Formula & System & Theory & Remark & Shortest Ru-Cu bond length between adsorbate and surface [Å] & Shortest C-Cu bond length between adsorbate and surface [Å] & Largest change in Ru-C bond length on adsorption [Å] & Largest change in C-H bond length on adsorption [Å] & Largest-magnitude change in C-C bond length on adsorption (signed) [Å] \\
\hline
bis(ethylcyclopentadienyl)ruthenium(II) on the clean Cu(100) surface & 0.99 intact molecules per nm² & r²SCAN+rVV10 & partly dissociated, with a bond stretched by over 18% & 2.57 & 2.07 & 2.654 & 0.056 & 0.023 \\